DFT results

MACE-MPA-0 (machine-learned potential) predicts that NaZn2Ge2 (I4/mmm) (-2% uniaxial strain along [001]) (remark: without LO-TO splitting) has a highest Γ-point phonon frequency of 233 1/cm. r2SCAN meta-GGA predicts that InSbNAs (P3m1) has a mass per unit volume of 5.971 g/cm^3, an average nearest-neighbor distance of 2.346 angstrom, a lattice constant a of 4.125 angstrom, a unit-cell parameter c of 6.143 angstrom and a ⟨d⟩ from the Sb site to its 3 NNs of 2.397 angstrom. DFT (PBEsol) predicts that 2H-ZnSe ((0001) biaxial strain, ε = -0.75%) has a min. optical phonon freq. at Γ (imag. as negative) of 50.14 1/cm. MACE-MPA-0 (machine-learned potential) gives In2GaBTe6 (P-6m2) a ΔH_f of 0.13 eV per atom. r2SCAN+rVV10 gives Sr3Hf2RuO9 (strontium hafnium ruthenium oxide) (P4/mmm) (using the Sr3Ti2RuO9 cell parameters) a total magnetic moment per atom of 0.14 μB per atom. Experimentally, WSi2 (hexagonal, P6222) has a band gap of 0.4 eV (film, thermal gap from intrinsic region above 800 K, metastable phase, sheet resistivity vs temperature). PBE+SOC predicts that tetragonal WSi2 (I4/mmm) (-3% uniaxial strain along [100]) has a calculated band gap E_g of 0.00 eV. When unstrained NbSn2 (Fddd) is measured, the band gap is 0 eV (a metal, no gap). DFT-LDA gives the Nb-Sn compound NbSn2 (Fddd) (uniaxial strain ∥ [010]: +1%) a calculated band gap E_g of 0.00 eV. DFT (PBEsol) gives Sr2PbTiO6 (strontium lead titanium oxide) (P4/mmm) a ΔH_f of -2.42 eV per atom.